Simulation summary

compound & case & theory & remark & result \\
\hline
CCHCHCHCC* dissociation into CCHCHCHC* and C* on Ir(211) & - & r²SCAN+rVV10//rev-vdW-DF2 & not checked against measurements & reaction energy relative to isolated adsorbed species, without coadsorbate interactions -0.20 eV \\
amorphous Al$_{2}$O$_{3}$ film surface with an areal OH density of 7.2/nm² & reaction [C4H10O3P]* + Mo(PhEt)2 → [C4H10O3P]Mo(PhEt)* + PhEt (Mo(PhEt)2 = bis(ethylbenzene)molybdenum) at a full inhibitor layer of butylphosphonic acid (bound by BuPO3H2 + OH* → PC4H10O3* + H2O; 5.4 per nm²), A = 1.11 nm² per cell & r²SCAN+rVV10 & not checked against measurements; one patch of a glass that a learned potential made; the reference layer relaxed to a lower form; the separated products may be too high; the slab has a lower form & ΔE$_{rxn}$ (separated reactants → separated products) 2.58 eV \\
SiCl$_{2}$SiCl$_{3}$* → SiCl$_{3}$* + SiCl$_{2}$* on Si-terminated C54-TiSi$_{2}$(111) & - & optB88-vdW//rev-vdW-DF2 & not checked against measurements & reaction energy relative to isolated adsorbed species, without coadsorbate interactions -0.15 eV \\
surface decomposition of CH$_{3}$N* to CH$_{3}$* + N* on the Al termination of Al$_{3}$Ti(110) & - & r²SCAN+rVV10//rev-vdW-DF2 & not checked against measurements & reaction energy relative to isolated adsorbed species, without coadsorbate interactions 0.19 eV \\
bond scission of adsorbed CH$_{3}$CH(CH)NC(CH$_{3}$)O that gives CH$_{3}$CH(C)NC(CH$_{3}$)O* and H* on cobalt (0001) & - & r²SCAN+rVV10//rev-vdW-DF2 & not checked against measurements & reaction energy relative to isolated adsorbed species, without coadsorbate interactions 0.07 eV \\
formation of Al(N(CH$_{3}$)$_{2}$)2Br* and ScBr$_{2}$* from Al(N(CH$_{3}$)$_{2}$)2* and ScBr$_{3}$* on the Al/Sc termination of Al$_{3}$Sc(111) & - & rev-vdW-DF2 & this method puts whole depositions too far uphill & reaction energy relative to isolated adsorbed species, without coadsorbate interactions 0.70 eV \\
the reaction CH2OH* → CHOH* + H* on Si-terminated NbSi2(10-12) & - & RPBE//rev-vdW-DF2 & not checked against measurements; the surface itself rearranges & reaction energy relative to isolated adsorbed species, without coadsorbate interactions 0.46 eV \\
Si(100)-(2×1) with H-Si-Si-H surface dimers (one H per dimer atom) & reaction Si-H* + Ru(PhEt)(Et-chd) → Si-Ru(Et-chd)(PhEt·H)* (Ru(PhEt)(Et-chd) = (1-ethyl-1,4-cyclohexadiene)(ethylbenzene)ruthenium), A = 1.18 nm² per cell & optB88-vdW//r²SCAN+rVV10 & not checked against measurements; the path runs on past a lower product & energy change of reaction from isolated reactants to adsorbed products -0.03 eV \\
amorphous Ta$_{2}$O$_{5}$ film surface with an areal OH density of 4.7/nm² & reaction Ru(tmm)(CO)3 → Ru(tmm)(CO)2* + CO (Ru(tmm)(CO)3 = tricarbonyl(trimethylenemethane)ruthenium) at a full inhibitor layer of acetic acid (bound by AcOH + OH* → C2H3O2* + H2O; 3.9 per nm²), A = 1.27 nm² per cell & r²SCAN+rVV10 & not checked against measurements; one patch of a glass that a learned potential made; the reference layer relaxed to a lower form; the separated products may be too high; the slab has a lower form & ΔE$_{rxn}$ (separated reactants → separated products) 0.62 eV \\
surface reaction Al(C$_{2}$H$_{5}$)$_{2}$* + Ta(CH$_{3}$)$_{3}$Cl$_{2}$* ⟶ Al(C$_{2}$H$_{5}$)$_{2}$Cl* + Ta(CH$_{3}$)$_{3}$Cl* on the Al-terminated Al$_{3}$Ta(110) slab & - & RPBE//rev-vdW-DF2 & this method puts whole depositions too far uphill; an adsorbed state has a lower form, perhaps behind a barrier & reaction energy relative to isolated adsorbed species, without coadsorbate interactions -1.28 eV \\
step in which surface-bound cyclopentadienyl reacts with one O adatom to leave the CCHCHCHCH ring and OH bound to Rh(211) & - & optB88-vdW//rev-vdW-DF2 & not checked against measurements & reaction energy relative to isolated adsorbed species, without coadsorbate interactions 0.12 eV \\
amorphous SiO$_{2}$ film surface with an areal OH density of 4.1/nm² & reaction C5H13O2Si* + H* → C3H8 + C2H6O2Si* at a full inhibitor layer of trimethoxy(propyl)silane (bound by Si(nPr)(OMe)3 + H* → SiC5H13O2* + CH4O; 2.8 per nm²), A = 1.45 nm² per cell & r²SCAN+rVV10 & this method missed its lab check on layers' densities and losses; one patch of a glass that a learned potential made; the slab has a lower form & reaction energy to the adsorbed products -0.83 eV; energy of reaction to the separated products -0.63 eV; E$_{des}$ of the gaseous product 0.21 eV \\
reaction Co(tmeda)Cl* + Al(CH3)3Cl* → Co(tmeda)(CH3)Cl* + Al(CH3)2Cl* on Al/Co-terminated CoAl(110) & tmeda: tetramethylethylenediamine & r²SCAN+rVV10//rev-vdW-DF2 & this method puts whole depositions too far uphill; the energy of spin polarization is rev-vdW-DF2's; the slab's lower magnetic state isn't used & reaction energy relative to isolated adsorbed species, without coadsorbate interactions -0.41 eV \\
Cl elimination from adsorbed cyclo[C(CH$_{2}$CH$_{3}$)(SiCl$_{3}$)CHCHCHCH] to adsorbed cyclo[C(CH$_{2}$CH$_{3}$)(SiCl$_{2}$)CHCHCHCH] plus adsorbed Cl on the Si-terminated NiSi$_{2}$(111) surface & - & RPBE//rev-vdW-DF2 & not checked against measurements & reaction energy relative to isolated adsorbed species, without coadsorbate interactions -0.56 eV \\
reaction cyclo[CH(SiH3)CHCHCHCH]* → (Cp)* + SiH3* on Sc/Si-terminated ScSi(010) (axes c < a < b) & - & optB88-vdW//rev-vdW-DF2 & not checked against measurements; the program warned about an electronic state & reaction energy relative to isolated adsorbed species, without coadsorbate interactions -0.87 eV \\
reaction Ru(EtCp)2* + O* → Ru(cyclo[C(CH2CH3)CCHCHCH])(EtCp)* + OH* on Ru(10-15) & - & r²SCAN+rVV10//rev-vdW-DF2 & this method puts whole depositions too far uphill & reaction energy relative to isolated adsorbed species, without coadsorbate interactions -1.92 eV \\